DFT results

| Formula | Space group | Case | Functional | Remark | Substitutional energy [eV] |
|---|---|---|---|---|---|
| PbN3Br | Pnma | C dopant on a N site (C_N) (site 3 of 3), 1 in 24 | LDA | doubtful: it includes the strain energy of another functional's geometry | 3.1 |